First-principles data

formula  symmetry  case  theory  remark  energy of formation [eV]
Pb<sub>3</sub>Sn<sub>2</sub>SSe<sub>4</sub>  I4/mmm, #139  neutral Se-on-Pb antisite (next to 6 Se), 30-atom simulation cell, with respect to the elemental phases  SG4  -  1.99
TiPd4Al3  R-3m  neutral Al vacancy (site 2 of 2), 32-atom cell, from the pure elements  DFT-PBEsol  -  2.20
Gd<sub>3</sub>InO<sub>6</sub>  Cmc2<sub>1</sub>, #36  neutral Gd monovacancy (site 1 of 2), 40-atom simulation cell, with respect to the elemental phases  DFT-PBEsol  -  13.33
Mg<sub>3</sub>Ir<sub>2</sub>RhSn<sub>3</sub>  P-62m, #189  neutral Mg-on-Sn antisite, 27-atom simulation cell, with respect to the elemental phases  optPBE-vdW  doubtful  0.11
La<sub>3</sub>YSb<sub>4</sub>  Cmmm, #65  neutral Sb monovacancy (next to 5 La and 1 Y), 32-atom simulation cell, with respect to the elemental phases  hybrid DFT (HSE06)  doubtful: it includes the strain energy of another functional's geometry  3.33
NiZn<sub>6</sub>  Cmcm, #63  neutral Zn monovacancy (next to 2 Ni and 9 Zn), 28-atom host supercell, Ni-rich regime  DFT (r2SCAN)  -  0.82
SrCa2Ga2  P4/mbm  neutral Ca-on-Sr antisite, 30-atom cell, from the pure elements  DFT-PBEsol  -  -0.19
In<sub>2</sub>Ga<sub>4</sub>As<sub>5</sub>Sb  Pm, #6  neutral As-on-Ga antisite (site 2 of 4), 24-atom simulation cell, with respect to the elemental phases  DFT-PBEsol  -  1.70